Computed values

At the GGA-PBEsol level, Ni3Ti2ZrSi3 [P3m1, trigonal] (-1.5% biaxial strain in the (0001) plane) shows a calculated energy gap of 0.71 eV.

At the r²SCAN0 level, MoHgO4 [C2/c, monoclinic] (+1.6% uniaxial strain along [100]) shows a calculated direct gap Eg,dir of 4.713 eV.